Simulation summary

Crystal, Space group, Case, Method, Result
L12 YPt3, Pm-3m, -, PBEsol + spin-orbit coupling, Tc with μ* = 0.10 0.00 K; Tc with μ* = 0.16 0.00 K
orthorhombic KNb₃O₈, "Cmcm, no. 63", -, DFT (r2SCAN), heat capacity per unit mass at constant volume and 298 K 0.512 kJ/(kg K)
β-OsP₄, -, 300 K, DFT (r2SCAN), 50% thermal conductivity accumulation frequency at 100 nm grain size 101 cm-1; 90% thermal conductivity accumulation frequency at 100 nm grain size 233 cm-1
rhombohedral Mg₃TeO₆, "R-3, no. 148", 300 K, DFT (r2SCAN), a-axis lattice thermal conductivity of a single 100 nm grain 5.7 W/m-K; b-axis κ_ph within one 100 nm crystallite 5.7 W/m-K; c-axis lattice thermal conductivity of a single 100 nm grain 5.4 W/m-K